Computed values

With r²SCAN, we obtain for BaNiN (barium nickel nitride) (P4/mmm, tetragonal) a magnitude of the Ni quadrupole coupling constant of 11.7 MHz, a highest zero-field quadrupole resonance frequency of the Ni nuclei of 5.84 MHz, a Vzz(N) of -3.26 ×10²¹ V/m², a N quadrupolar asymmetry parameter ηQ of 0.00, a magnitude of the N quadrupole coupling constant of 1.61 MHz and a highest zero-field quadrupole resonance frequency of the N nuclei of 1.21 MHz. With r²SCAN, we obtain for BiO6SbSr2 (P21/c, monoclinic) a magnitude of the Bi quadrupole coupling constant of 40.6 MHz, a highest zero-field quadrupole resonance frequency of the Bi nuclei of 6.56 MHz, a Vzz(Sb) of 1.16 ×10²¹ V/m², a Sb quadrupolar asymmetry parameter ηQ of 0.98, a magnitude of the Sb quadrupole coupling constant of 15.2 MHz and a highest zero-field quadrupole resonance frequency of the Sb nuclei of 4.04 MHz. Calculations on C20H12Cl2HgN2 (P2/c, monoclinic) with r²SCAN+rVV10 yield a magnitude of the Cl quadrupole coupling constant of 37.9 MHz and a highest zero-field quadrupole resonance frequency of the Cl nuclei of 19.0 MHz. With r²SCAN, we obtain for TiMoB (titanium molybdenum boride) (Cmcm, orthorhombic) a magnitude of the Mo quadrupole coupling constant of 1.28 MHz, a highest zero-field quadrupole resonance frequency of the Mo nuclei of 0.344 MHz and a Vzz(B) of 0.04 ×10²¹ V/m². Calculations on intermetallic TiRh5Ga2 (I4/mmm, tetragonal) with r²SCAN yield a magnitude of the Ga quadrupole coupling constant of 12.9 MHz and a highest zero-field quadrupole resonance frequency of the Ga nuclei of 6.43 MHz. With r²SCAN, we obtain for TaCuZn (I4mm) a magnitude of the Cu quadrupole coupling constant of 7.30 MHz, a highest zero-field quadrupole resonance frequency of the Cu nuclei of 3.65 MHz, a Vzz(Zn) of -2.06 ×10²¹ V/m², a Zn quadrupolar asymmetry parameter ηQ of 0.00, a magnitude of the Zn quadrupole coupling constant of 6.06 MHz and a highest zero-field quadrupole resonance frequency of the Zn nuclei of 1.82 MHz. Calculations on SrMg4Si2 (P42/mnm) with r²SCAN yield a magnitude of the Mg quadrupole coupling constant of 3.58 MHz, a highest zero-field quadrupole resonance frequency of the Mg nuclei of 0.987 MHz, a Vzz(Si) of 2.18 ×10²¹ V/m² and a Si quadrupolar asymmetry parameter ηQ of 0.28. With r²SCAN+rVV10, we obtain for BaAlPbH (P3m1) a magnitude of the H quadrupole coupling constant of 0.038 MHz and a highest zero-field quadrupole resonance frequency of the H nuclei of 0.028 MHz.